{"formula": "(001) tetragonal NiPt2 surface", "sg": "I41/amd, No. 141", "case": "11.4 Å film", "xc": "DFT (r2SCAN)", "D(E) averaged from about 0.2 eV below to about 0.2 eV above EF [states/eV per atom]": 1.061, "spin polarization near the Fermi level [%]": -58.42, "maximum atom-resolved spin moment [Bohr magnetons]": 1.063}
{"formula": "(010) monoclinic NiSi2Zr2 surface", "sg": "C2/m, No. 12", "case": "5.8 Å film", "xc": "hybrid DFT (HSE06)", "D(E) averaged from about 0.2 eV below to about 0.2 eV above EF [states/eV per atom]": 0.557}
{"formula": "Ru2Si2Yb", "case": "(100) slab, about 8 Å thick", "xc": "DFT (LDA)", "D(E) averaged from about 0.2 eV below to about 0.2 eV above EF [states/eV per atom]": 0.589}
{"formula": "(0001) rhombohedral Al4Rh3 surface", "sg": "R-3m, No. 166", "case": "20.2 Å film", "xc": "optB86b-vdW", "D(E) averaged from about 0.2 eV below to about 0.2 eV above EF [states/eV per atom]": 0.461}
{"formula": "(010) orthorhombic Pd2Ta surface", "sg": "Immm, No. 71", "case": "5.8 Å film", "xc": "DFT (r2SCAN)", "D(E) averaged from about 0.2 eV below to about 0.2 eV above EF [states/eV per atom]": 0.955}
{"formula": "(100) tetragonal AgSb4Sn5 surface", "sg": "I4/mmm, No. 139", "case": "12.0 Å film", "xc": "DFT-PBEsol", "D(E) averaged from about 0.2 eV below to about 0.2 eV above EF [states/eV per atom]": 0.433}
{"formula": "(110) monoclinic Co2La6N surface", "sg": "C2/m, No. 12", "case": "11.2 Å film", "xc": "DFT-PBEsol", "D(E) averaged from about 0.2 eV below to about 0.2 eV above EF [states/eV per atom]": 1.022}
{"formula": "MgAg3ZnGa", "sg": "P21/m", "case": "(100) surface, 14.8 Å film", "xc": "WC", "remark": "doubtful", "D(E) averaged from about 0.2 eV below to about 0.2 eV above EF [states/eV per atom]": 0.359}
{"formula": "(10-10) trigonal Ni5Pd surface", "sg": "P-3m1, No. 164", "case": "4.4 Å film", "xc": "hybrid DFT (HSE06)", "remark": "doubtful: the cells may be in different spin or electronic states, so their differences needn't come from the stated change", "D(E) averaged from about 0.2 eV below to about 0.2 eV above EF [states/eV per atom]": 0.288, "spin polarization near the Fermi level [%]": -9.59, "maximum atom-resolved spin moment [Bohr magnetons]": 1.139}
{"formula": "monoclinic Br2Po2Th", "sg": "C2/m, No. 12", "xc": "DFT-PBEsol", "D(E) averaged from about 0.2 eV below to about 0.2 eV above EF [states/eV per atom]": 0.203}
{"formula": "Au2Ni", "case": "(001) slab, about 13 Å thick", "xc": "BEEF-vdW", "D(E) averaged from about 0.2 eV below to about 0.2 eV above EF [states/eV per atom]": 0.816, "spin polarization near the Fermi level [%]": -41.12, "maximum atom-resolved spin moment [Bohr magnetons]": 0.326}
{"formula": "(11-20) hexagonal Cu4Ga2ScZr surface", "sg": "P-6m2, No. 187", "case": "8.3 Å film", "xc": "DFT-PBEsol", "D(E) averaged from about 0.2 eV below to about 0.2 eV above EF [states/eV per atom]": 0.782}
{"formula": "(11-20) hexagonal Ag2Au3In surface", "sg": "P-6m2, No. 187", "case": "4.4 Å film", "xc": "DFT (r2SCAN)", "remark": "doubtful", "D(E) averaged from about 0.2 eV below to about 0.2 eV above EF [states/eV per atom]": 0.349}
{"formula": "VPd", "sg": "P4/nmm", "case": "(001) surface, 17.8 Å film", "xc": "DFT (r2SCAN)", "D(E) averaged from about 0.2 eV below to about 0.2 eV above EF [states/eV per atom]": 1.234}
{"formula": "(100) tetragonal Ir4Rh5 surface", "sg": "I4/mmm, No. 139", "case": "8.1 Å film", "xc": "DFT (r2SCAN)", "D(E) averaged from about 0.2 eV below to about 0.2 eV above EF [states/eV per atom]": 1.319}
{"formula": "(11-20) hexagonal CrMo2N4W surface", "sg": "P-6m2, No. 187", "case": "4.2 Å film", "xc": "DFT-PBEsol", "D(E) averaged from about 0.2 eV below to about 0.2 eV above EF [states/eV per atom]": 0.487}
{"formula": "hexagonal Ga3Ge2RuY3", "sg": "P-62m, No. 189", "xc": "MS-PBEl", "D(E) averaged from about 0.2 eV below to about 0.2 eV above EF [states/eV per atom]": 0.343}
{"formula": "orthorhombic Ge4Ir", "sg": "Ccce, No. 68", "xc": "hybrid DFT (HSE06)", "D(E) averaged from about 0.2 eV below to about 0.2 eV above EF [states/eV per atom]": 0.262}
{"formula": "(001) tetragonal CuNi surface", "sg": "I41/amd, No. 141", "case": "5.2 Å film", "xc": "hybrid DFT (HSE06)", "D(E) averaged from about 0.2 eV below to about 0.2 eV above EF [states/eV per atom]": 0.169, "spin polarization near the Fermi level [%]": 36.59, "maximum atom-resolved spin moment [Bohr magnetons]": 0.960}
{"formula": "Sn3Y", "case": "(111) slab, about 11 Å thick, with Ga for the outermost Sn", "xc": "DFT-PBEsol", "remark": "doubtful", "D(E) averaged from about 0.2 eV below to about 0.2 eV above EF [states/eV per atom]": 0.512}
{"formula": "cubic AlCuNbNi", "sg": "F-43m, No. 216", "xc": "optB86b-vdW", "D(E) averaged from about 0.2 eV below to about 0.2 eV above EF [states/eV per atom]": 0.590, "mean Fermi velocity ⟨vF⟩ [10⁵ m/s]": 3.731}
{"formula": "tetragonal Fe3LaTa2", "sg": "P4/mmm, No. 123", "xc": "DFT-PBEsol", "D(E) averaged from about 0.2 eV below to about 0.2 eV above EF [states/eV per atom]": 0.805}
{"formula": "(100) tetragonal MnNSiY surface", "sg": "P4/nmm, No. 129", "case": "3.6 Å film", "xc": "hybrid DFT (HSE06)", "D(E) averaged from about 0.2 eV below to about 0.2 eV above EF [states/eV per atom]": 0.270, "spin polarization near the Fermi level [%]": -28.95, "maximum atom-resolved spin moment [Bohr magnetons]": 3.594}
{"formula": "tetragonal Pd5Se2Sn", "sg": "I4/mmm, No. 139", "case": "isolated sheet, 2 layers", "xc": "BEEF-vdW", "D(E) averaged from about 0.2 eV below to about 0.2 eV above EF [states/eV per atom]": 0.541}